First-principles data

Compound  Space group  Case  Theory  Remark  E_f [eV]
CuIn2  I41/acd, no. 142  neutral In vacancy (V_In) (11-fold site), in the copper-rich limit, using a cell of 24 atoms  HSE  doubtful: it includes the strain energy of another functional's geometry  0.90
MgLa2Pd3As4  P-4m2  neutral Pd vacancy (4-fold site), 40-atom cell, from the pure elements  r²SCAN  -  1.15
V5GaB2  I4/mcm, no. 140  neutral B vacancy (Vac_B), 32-atom cell, chemical potentials of the pure elements  GGA-PBEsol  -  3.61
CaIr2Ge2  I4/mmm, no. 139  neutral Ar in an interstitial position (Ar_i), 25-atom cell, chemical potentials of the pure elements  r²SCAN  -  7.13
Hf2ZrS4Te2  P3m1  neutral Hf-on-Zr antisite, 36-atom cell, from the pure elements  r²SCAN  doubtful: it includes the strain energy of another functional's geometry  0.11
SrAuO2  C2/m, no. 12  neutral O vacancy (V_O) (4-fold site), 24-atom cell, chemical potentials of the pure elements  r²SCAN  -  2.02
Y2Pd4CuGa3  P-4m2  neutral Ga-on-Cu antisite, 40-atom cell, from the pure elements  SevenNet-0 (machine-learned potential)  -  -0.74
Ti4PdS8  F-43m, no. 216  neutral Ti vacancy (V_Ti), 52-atom cell, chemical potentials of the pure elements  optB86b-vdW  doubtful: it includes the strain energy of another functional's geometry  5.18
Sr3Pt8Zn  Cm, no. 8  neutral Pt vacancy (V_Pt) (site 1 of 4), 36-atom cell, chemical potentials of the pure elements  GGA-PBEsol  doubtful: a reported test of magnetic order or of stability may not show what is said of it  1.52
Ca2Pd3AuGa4  P-4m2  neutral Pd-on-Ga antisite (site 3 of 3), 30-atom cell, from the pure elements  GGA-PBEsol  -  0.75
NaBiHf2O6  C2/m, no. 12  neutral Na-on-Hf antisite defect (Na_Hf), 30-atom cell, chemical potentials of the pure elements  r²SCAN  doubtful  7.65
Y4FeGa12  Im-3m, no. 229  neutral Ga vacancy (V_Ga) (5-fold site), 34-atom cell, chemical potentials of the pure elements  r²SCAN  doubtful  1.51
Zr6PdTe2  P31m  neutral Zr vacancy (12-fold site), 27-atom cell, from the pure elements  GGA-PBEsol  -  2.13
Y4SiSeS2  P2/m, no. 10  neutral S vacancy (V_S) (site 1 of 2), 32-atom cell, chemical potentials of the pure elements  rev-vdW-DF2  doubtful: it includes the strain energy of another functional's geometry  4.94
Ca2Ir4Ga3Sn  P-4m2, no. 115  neutral Sn-on-Ir antisite defect (Sn_Ir) (site 2 of 3), 30-atom cell, chemical potentials of the pure elements  GGA-PBEsol  -  0.87
Ca3MgO4  Pmmm, no. 47  neutral interstitial Mg (Mg_i), 32-atom cell, chemical potentials of the pure elements  WC  doubtful: it includes the strain energy of another functional's geometry  5.00